## vacancy-compensated Y-doped Pca2₁ ZrO₂, Y on 12.5% of cation sites and vacancies on 3.12% of O sites, (001) layer biaxially strained by +2%, one Zr₂₈Y₄O₆₂ quasirandom cell, no configurational averaging
r2SCAN+rVV10 results
remark: a more distorted form of the stress-free polar phase is lower
average bond length of Zr: 2.149 Å